DFT results

LAK with a full core hole on r2SCAN geometries gives the mean spectrum of 8 random O atoms in amorphous gallium-zinc oxide (2:1 Ga:Zn) (quenched, defect-free, sample ID 3, 1 eV broadening applied, energy calibrant: measured ZnO peak) (remark: such values missed their lab check; a learned potential made the glass) an O K-edge absorption threshold (taken at a cross-section of 0.25 Mb) of 532.57 eV, an intensity-weighted mean energy of the O K-edge absorption (528–548 eV) of 538.78 eV and an O K-edge XAS peak position (only peak) of 535.1 eV.
r2SCAN with a full core hole predicts that an O atom (neighbours Ga at 1.88 Å (which has 4 O), Ga at 1.88 Å (4 O), Zn at 1.95 Å (4 O)) in amorphous gallium-zinc oxide (1:2 Ga:Zn) (quenched, defect-free, sample ID 5, 1 eV broadening applied, energy calibrant: measured ZnO peak) (remark: such values missed their lab check; a learned potential made the glass) has an O K-edge absorption threshold (taken at a cross-section of 0.25 Mb) of 532.56 eV, an intensity-weighted mean energy of the O K-edge absorption (528–548 eV) of 538.79 eV, an O K-edge XANES peak energy (peak 1 of 4) of 534.7 eV, an O K-edge photoabsorption peak location (no. 2 of 4) of 537.4 eV, an oxygen K-edge NEXAFS peak position (3rd peak out of 4) of 538.8 eV and a position of the 4th of 4 absorption peaks at the O K edge of 542.3 eV.
LAK with a full core hole on r2SCAN geometries gives an O atom (neighbours Zn at 1.97 Å (which has 4 O), In at 2.09 Å (4 O), In at 2.16 Å (6 O), Zn at 2.23 Å (4 O); 2.84 Å from the defect) at an O vacancy (charge 0; the missing O was bonded to 3 In; nearest metals In at 2.0 Å, In at 2.3 Å, In at 2.6 Å, Zn at 3.2 Å and Zn at 3.3 Å) in amorphous indium-zinc oxide (1:1 In:Zn) (1 eV broadening, energies calibrated against the measured ZnO peak) (remark: such values missed their lab check; a learned potential made the glass; it may ionize in a larger cell) an O K-edge absorption threshold (taken at a cross-section of 0.25 Mb) of 531.15 eV, an intensity-weighted mean energy of the O K-edge absorption (528–548 eV) of 538.45 eV, an O K-edge XANES peak energy (peak 1 of 4) of 534.4 eV, an O K-edge photoabsorption peak location (no. 2 of 4) of 540.3 eV, an oxygen K-edge NEXAFS peak position (3rd peak out of 4) of 544.4 eV and a position of the 4th of 4 absorption peaks at the O K edge of 547.1 eV.
r2SCAN with half a core hole predicts that an O atom (neighbours Ga at 1.80 Å (which has 4 O), Zn at 1.91 Å (4 O), In at 2.39 Å (5 O)) in amorphous multicomponent oxide with In, Ga and Zn cations in a mole ratio of 1:4:1 (quenched, defect-free, sample ID 8, 1 eV broadening applied, energy calibrant: measured ZnO peak) (remark: such values missed their lab check; a learned potential made the glass) has an O K-edge absorption threshold (taken at a cross-section of 0.25 Mb) of 531.75 eV, an intensity-weighted mean energy of the O K-edge absorption (528–548 eV) of 538.74 eV, an O K-edge XANES peak energy (peak 1 of 4) of 533.3 eV, an O K-edge photoabsorption peak location (no. 2 of 4) of 536.1 eV, an oxygen K-edge NEXAFS peak position (3rd peak out of 4) of 537.9 eV and a position of the 4th of 4 absorption peaks at the O K edge of 542.5 eV.
r2SCAN with half a core hole gives an O atom (of a hydroxyl; neighbours In at 2.23 Å (which has 6 O), In at 2.26 Å (5 O), In at 2.40 Å (6 O); H at 0.984 Å; 0.98 Å from the defect) at interstitial H (charge +1; as a hydroxyl; nearest metals Ga at 2.5 Å, In at 2.6 Å, In at 2.6 Å, In at 2.8 Å and Zn at 3.2 Å) in amorphous multicomponent oxide with In, Ga and Zn cations in a mole ratio of 2:3:1 (1 eV broadening, energies calibrated against the measured ZnO peak) (remark: such values missed their lab check; a learned potential made the glass; includes a lasting rearrangement of the glass) an O K-edge absorption threshold (taken at a cross-section of 0.25 Mb) of 533.47 eV, an intensity-weighted mean energy of the O K-edge absorption (528–548 eV) of 539.59 eV, an O K-edge XANES peak energy (peak 1 of 2) of 534.9 eV and an O K-edge photoabsorption peak location (no. 2 of 2) of 539.3 eV.
r2SCAN with a full core hole gives an O atom (neighbours In at 2.01 Å (which has 5 O), In at 2.04 Å (5 O), In at 2.22 Å (6 O)) in amorphous indium-gallium oxide (1:1 In:Ga) (quenched, defect-free, sample ID 7, 1 eV broadening applied, energy calibrant: measured ZnO peak) (remark: such values missed their lab check; a learned potential made the glass) an O K-edge absorption threshold (taken at a cross-section of 0.25 Mb) of 530.85 eV, an intensity-weighted mean energy of the O K-edge absorption (528–548 eV) of 538.55 eV, an O K-edge XANES peak energy (peak 1 of 4) of 532.5 eV, an O K-edge photoabsorption peak location (no. 2 of 4) of 537.0 eV, an oxygen K-edge NEXAFS peak position (3rd peak out of 4) of 538.8 eV and a position of the 4th of 4 absorption peaks at the O K edge of 544.6 eV.
r2SCAN with half a core hole gives an O atom (neighbours Ga at 1.85 Å (which has 4 O), In at 2.08 Å (6 O), In at 2.16 Å (6 O)) in amorphous indium-gallium oxide (3:1 In:Ga) (quenched, defect-free, sample ID 6, 1 eV broadening applied, energy calibrant: measured ZnO peak) (remark: such values missed their lab check; a learned potential made the glass) an O K-edge absorption threshold (taken at a cross-section of 0.25 Mb) of 531.91 eV, an intensity-weighted mean energy of the O K-edge absorption (528–548 eV) of 538.71 eV, an O K-edge XANES peak energy (peak 1 of 2) of 533.9 eV and an O K-edge photoabsorption peak location (no. 2 of 2) of 538.5 eV.
LAK with a full core hole on r2SCAN geometries gives an O atom (of a hydroxyl; neighbours In at 2.15 Å (which has 6 O), In at 2.16 Å (6 O); H at 0.969 Å; 0.97 Å from the defect) at interstitial H (charge +1; as a hydroxyl; nearest metals In at 2.5 Å, In at 2.6 Å, In at 2.8 Å, Ga at 2.9 Å and In at 3.0 Å) in amorphous indium-gallium oxide (2:1 In:Ga) (1 eV broadening, energies calibrated against the measured ZnO peak) (remark: such values missed their lab check; a learned potential made the glass; includes a lasting rearrangement of the glass) an O K-edge absorption threshold (taken at a cross-section of 0.25 Mb) of 533.21 eV, an intensity-weighted mean energy of the O K-edge absorption (528–548 eV) of 539.19 eV, an O K-edge XANES peak energy (peak 1 of 3) of 535.9 eV, an O K-edge photoabsorption peak location (no. 2 of 3) of 541.2 eV and an oxygen K-edge NEXAFS peak position (3rd peak out of 3) of 546.3 eV.
r2SCAN with half a core hole predicts that an O atom (neighbours Ga at 1.82 Å (which has 4 O), Zn at 1.91 Å (4 O), Ga at 1.92 Å (5 O)) in amorphous gallium-zinc oxide (5:1 Ga:Zn) (quenched, defect-free, sample ID 4, 1 eV broadening applied, energy calibrant: measured ZnO peak) (remark: such values missed their lab check; a learned potential made the glass) has an O K-edge absorption threshold (taken at a cross-section of 0.25 Mb) of 532.62 eV, an intensity-weighted mean energy of the O K-edge absorption (528–548 eV) of 539.59 eV, an O K-edge XANES peak energy (peak 1 of 5) of 535.4 eV, an O K-edge photoabsorption peak location (no. 2 of 5) of 537.0 eV, an oxygen K-edge NEXAFS peak position (3rd peak out of 5) of 539.5 eV and a position of the 4th of 5 absorption peaks at the O K edge of 541.4 eV.
LAK with a full core hole on r2SCAN geometries gives an O atom (neighbours Ga at 1.82 Å (which has 4 O), Ga at 1.94 Å (5 O), Ga at 1.96 Å (5 O); 2.17 Å from the defect) at an O vacancy (charge +2; the missing O was bonded to 2 In and 1 Ga; nearest metals Ga at 2.1 Å, In at 2.2 Å, In at 2.4 Å, Ga at 2.9 Å and Ga at 3.4 Å) in amorphous indium-gallium oxide (1:2 In:Ga) (1 eV broadening, energies calibrated against the measured ZnO peak) (remark: such values missed their lab check; a learned potential made the glass) an O K-edge absorption threshold (taken at a cross-section of 0.25 Mb) of 532.67 eV, an intensity-weighted mean energy of the O K-edge absorption (528–548 eV) of 538.81 eV, an O K-edge XANES peak energy (peak 1 of 3) of 535.0 eV, an O K-edge photoabsorption peak location (no. 2 of 3) of 541.0 eV and an oxygen K-edge NEXAFS peak position (3rd peak out of 3) of 546.2 eV.
LAK with a full core hole on r2SCAN geometries predicts that the mean spectrum of 8 random O atoms in amorphous multicomponent oxide with In, Ga and Zn cations in a mole ratio of 1:3:6 (quenched, defect-free, sample ID 8, 1 eV broadening applied, energy calibrant: measured ZnO peak) (remark: such values missed their lab check; a learned potential made the glass) has an O K-edge absorption threshold (taken at a cross-section of 0.25 Mb) of 532.04 eV, an intensity-weighted mean energy of the O K-edge absorption (528–548 eV) of 538.52 eV and an O K-edge XAS peak position (only peak) of 534.8 eV.
r2SCAN with half a core hole predicts that an O atom (neighbours Ga at 1.89 Å (which has 4 O), Zn at 1.97 Å (3 O), Zn at 2.06 Å (4 O), Zn at 2.28 Å (5 O); 2.22 Å from the defect) at an O vacancy (charge +2; the missing O was bonded to 4 Zn; nearest metals Zn at 2.1 Å, Zn at 2.4 Å, Zn at 2.6 Å, Zn at 3.0 Å and Ga at 3.2 Å) in amorphous gallium-zinc oxide (1:5 Ga:Zn) (1 eV broadening, energies calibrated against the measured ZnO peak) (remark: such values missed their lab check; a learned potential made the glass; includes a lasting rearrangement of the glass) has an O K-edge absorption threshold (taken at a cross-section of 0.25 Mb) of 532.11 eV, an intensity-weighted mean energy of the O K-edge absorption (528–548 eV) of 538.59 eV, an O K-edge XANES peak energy (peak 1 of 2) of 535.6 eV and an O K-edge photoabsorption peak location (no. 2 of 2) of 545.0 eV.